{"formula": "MgNiFe4O8", "sg": "R3m", "case": "-0.8% biaxial strain in the (0001) plane", "xc": "r2SCAN", "remark": "not the ground state", "largest on-site spin moment [Bohr magnetons]": 4.150, "strain energy per atom [meV/atom]": 1.492, "average in-plane stress (tensile positive) [GPa]": -2.592}